r²SCAN run on Ta6NbC7 (R-3m), Si substituting for C (site 4 of 4), 14.3% Si finished: DOS within ~0.4 eV of EF = 0.402 states/eV per atom
SevenNet-l3i5 (machine-learned potential) run on Ba₄F₄ICl₃ (I4mm, #107) finished: mean atomic volume = 26.2 Å³/atom
PET-OMat-S (machine-learned potential) run on (010)-oriented Nb₂WVO₈ surface (Cmm2, #35), 6.8 Å film (remark: not the ground state) finished: specific surface energy = 0.51 J m⁻²
LDA run on BN (P6̄m2, #187), atomically thin sheet, 5 layers finished: electron affinity χ = 1.80 eV; vs lab value: BN (cubic, F-43m): electron affinity = -0.3 eV
PW91 run on (100)-oriented GeSc₂SeTe₃ surface (Imm2, #44), 5.7 Å film (remark: doubtful: it includes the strain energy of another functional's geometry) finished: specific surface energy = 0.13 J m⁻²
r²SCAN run on HfTa₄C₅ (R3̄m, #166), substitutional zirconium impurity at the hafnium site (Zr_Hf), 1 in 4 finished: DOS within ~0.4 eV of EF = 0.274 states/eV per atom
RPBE run on (100)-oriented CoAuGeSi surface (Pmn2₁, #31), 5.4 Å film finished: DOS within ~0.2 eV of EF = 0.639 states/eV per atom
MACE-MPA-0 (machine-learned potential) run on ThIr₃B₂ (P6/mmm, #191), substitutional palladium impurity at the iridium site (Pd_Ir), 1 in 18 finished: substitution energy E_sub = 0.64 eV
PBEsol run on Na3In (I4/mmm) finished: mean atomic volume = 28.5 Å³/atom
PBE run on TiWN (P3m1, #156), neutral vacant titanium site (Va_Ti), 27-atom cell finished: DOS within ~0.4 eV of EF = 0.486 states/eV per atom
PBEsol run on (010)-oriented In₄O₃Te₃ surface (Cm, #8), 4.2 Å film finished: specific surface energy = 0.29 J m⁻²
LDA run on (110)-oriented Heusler MnNi₂Ge surface (Fm3̄m, #225), 4.0 Å film finished: E_vac − EF = 4.19 eV